| crystal | functional | remark | adsorption energy from the free atom, once it has entered or rearranged the surface [eV] |
|---|---|---|---|
| a single Rh adatom at a B step (with a triangular microfacet) of Cu(111) | r2SCAN+rVV10 | this method missed its lab check on metal adatoms; one such structure, met by chance | -5.135 |